Calculated properties

DFT-r2SCAN run on monoclinic SrHfSi2O7 (C2, no. 5) finished: average QTAIM atomic volume of Sr = 16.4 Å^3, average QTAIM atomic volume of Hf = 10.2 Å^3, average QTAIM atomic volume of Si = 2.8 Å^3, average QTAIM atomic volume of O = 15.5 Å^3
DFT-r2SCAN run on orthorhombic Ca3Zn4Ga4 intermetallic (Immm, no. 71) finished: average QTAIM atomic volume of Ca = 14.5 Å^3, average QTAIM atomic volume of Zn = 20.6 Å^3, average QTAIM atomic volume of Ga = 24.7 Å^3